{"formula": "Sb6S4Te5", "sg": "C2/m", "case": "two-dimensional (2D) nanosheet, 2-layer stack", "xc": "MS-B86bl", "ionization energy [eV]": 5.1}